1. corundum (Al2O3), V_O–H_i, charge state -3: DFT (r2SCAN) (remark: such values missed their lab check, which had only other elements) initial-state Al 2p binding-energy shift from the perfect crystal (one atom 3.1 Å from the defect's centre, the higher in value of 2 sorts there) -0.99 eV